Computed values

When rhombohedral Cs2K2CdP2 (11-20) (R-3m, No. 166) (5.8 Å film) is calculated with hybrid DFT (HSE06), the ⟨dNN⟩ is 2.939 Å, the film thickness t from the outermost nuclear positions is 3.442 Å and the shortest nearest-neighbor distance is 2.420 Å.
When orthorhombic Ca2MgPAs (010) (Cmc21, No. 36) (7.9 Å film) is calculated with hybrid DFT (HSE06), the ⟨dNN⟩ is 2.643 Å, the film thickness t from the outermost nuclear positions is 5.918 Å and the shortest nearest-neighbor distance is 2.432 Å.
We ran hybrid DFT (HSE06) on monoclinic ordered Al0.8Ga0.2P0.6As0.4 (010) (Cm, No. 8) (3.9 Å film) and found that its ⟨dNN⟩ is 2.313 Å, its film thickness t from the outermost nuclear positions is 2.589 Å and its shortest nearest-neighbor distance is 2.283 Å.
We ran DFT (r2SCAN) on monoclinic BaAgF6 (010) (C2/m, No. 12) (7.7 Å film) and found that its ⟨dNN⟩ is 2.071 Å, its film thickness t from the outermost nuclear positions is 6.533 Å and its shortest nearest-neighbor distance is 1.908 Å.
When tetragonal Cs2CuAuCl6 (100) (I4/mmm, No. 139) (7.1 Å film) is calculated with hybrid DFT (HSE06), the ⟨dNN⟩ is 2.509 Å, the film thickness t from the outermost nuclear positions is 6.989 Å and the shortest nearest-neighbor distance is 2.119 Å.
We ran DFT (PBEsol) on the (010) surface of Ru2Co3Ni2 (Cm) (3.6 Å film) and found that its ⟨dNN⟩ is 2.358 Å, its film thickness t from the outermost nuclear positions is 1.685 Å and its shortest nearest-neighbor distance is 2.309 Å.
We ran DFT (PBEsol) on a (110) film of MgPd2Cu (about 11 Å thick, with Mn for the outermost Cu) and found that its ⟨dNN⟩ is 2.602 Å, its thickness between the outermost atoms is 9.141 Å and its nearest-neighbour separation between a substitutional atom and the host film is 2.620 Å.
When monoclinic NiAl2 (100) (C2/m, No. 12) (6.4 Å film) is calculated with DFT (r2SCAN), the ⟨dNN⟩ is 2.535 Å, the film thickness t from the outermost nuclear positions is 4.720 Å and the shortest nearest-neighbor distance is 2.468 Å.
We ran DFT (r2SCAN) on tetragonal LaIr2Ga2 (100) (P4/nmm, No. 129) (4.3 Å film) and found that its ⟨dNN⟩ is 2.536 Å, its film thickness t from the outermost nuclear positions is 2.730 Å and its shortest nearest-neighbor distance is 2.457 Å.
We ran DFT (r2SCAN) on orthorhombic HgZn2O3 (010) (Fdd2, No. 43) (5.1 Å film) and found that its ⟨dNN⟩ is 1.883 Å, its film thickness t from the outermost nuclear positions is 3.689 Å and its shortest nearest-neighbor distance is 1.840 Å.
When tetragonal Mg4AgIn5 (110) (P4/mmm, No. 123) (6.8 Å film) is calculated with DFT (r2SCAN), the ⟨dNN⟩ is 3.068 Å, the film thickness t from the outermost nuclear positions is 4.755 Å and the shortest nearest-neighbor distance is 2.902 Å.
When the (110) surface of Cu2CdSiS2Se2 (Fmm2) (8.3 Å film) is calculated with DFT (r2SCAN), the ⟨dNN⟩ is 2.270 Å, the film thickness t from the outermost nuclear positions is 8.159 Å and the shortest nearest-neighbor distance is 2.044 Å.
When rhombohedral CoNi2Al4 (0001) (R-3m, No. 166) (6.5 Å film) is calculated with DFT (r2SCAN), the ⟨dNN⟩ is 2.416 Å, the film thickness t from the outermost nuclear positions is 4.856 Å and the shortest nearest-neighbor distance is 2.406 Å.
We ran hybrid DFT (HSE06) on the (110) surface of monoclinic ZrO2 (P21/c) (10.9 Å film) and found that its ⟨dNN⟩ is 2.036 Å, its film thickness t from the outermost nuclear positions is 9.312 Å and its shortest nearest-neighbor distance is 1.930 Å.
We ran DFT (r2SCAN) on the (10-10) surface of CrRh2 (P-62m) (6.1 Å film) (remark: doubtful) and found that its ⟨dNN⟩ is 2.523 Å, its film thickness t from the outermost nuclear positions is 4.293 Å and its shortest nearest-neighbor distance is 2.491 Å.
When orthorhombic ordered RbCl0.2I0.8 (100) (Immm, No. 71) (10.0 Å film) is calculated with DFT (r2SCAN), the ⟨dNN⟩ is 3.480 Å, the film thickness t from the outermost nuclear positions is 7.829 Å and the shortest nearest-neighbor distance is 3.167 Å.
We ran DFT (PBEsol) on a (110) film of Zr4NS (about 8 Å thick ({100} on the underlying tetragonal axes), with Se for the outermost S) and found that its ⟨dNN⟩ is 2.258 Å, its thickness between the outermost atoms is 7.071 Å and its nearest-neighbour separation between a substitutional atom and the host film is 2.629 Å.
When monoclinic BaCaCuO3 (100) (C2/m, No. 12) (6.2 Å film) is calculated with DFT (r2SCAN), the ⟨dNN⟩ is 2.142 Å, the film thickness t from the outermost nuclear positions is 3.931 Å and the shortest nearest-neighbor distance is 1.918 Å.
When the (11-20) surface of Cr4AuGaC2 (P-6m2) (7.1 Å film) is calculated with DFT (PBEsol), the ⟨dNN⟩ is 2.083 Å, the film thickness t from the outermost nuclear positions is 5.723 Å and the shortest nearest-neighbor distance is 1.874 Å.
We ran DFT (r2SCAN) on tetragonal Y5PtSe4 (100) (I4/mmm, No. 139) (8.0 Å film) and found that its ⟨dNN⟩ is 2.811 Å, its film thickness t from the outermost nuclear positions is 6.681 Å and its shortest nearest-neighbor distance is 2.655 Å.
When tetragonal ordered Cs0.2Rb0.8Br (110) (I4/mmm, No. 139) (6.9 Å film) is calculated with hybrid DFT (HSE06), the ⟨dNN⟩ is 3.444 Å, the film thickness t from the outermost nuclear positions is 3.735 Å and the shortest nearest-neighbor distance is 3.416 Å.
When tetragonal Mn2FePdNi2 (110) (P4mm, No. 99) (5.8 Å film) is calculated with DFT (r2SCAN), the ⟨dNN⟩ is 2.463 Å, the film thickness t from the outermost nuclear positions is 4.220 Å and the shortest nearest-neighbor distance is 2.364 Å.
We ran DFT (r2SCAN) on the (100) surface of SrAg2In5 (Immm) (11.0 Å film) and found that its ⟨dNN⟩ is 2.868 Å, its film thickness t from the outermost nuclear positions is 9.531 Å and its shortest nearest-neighbor distance is 2.753 Å.
When tetragonal SmVO4 (101) (I41/a, No. 88) (9.3 Å film) is calculated with DFT (PBEsol), the ⟨dNN⟩ is 1.806 Å, the film thickness t from the outermost nuclear positions is 8.144 Å and the shortest nearest-neighbor distance is 1.675 Å.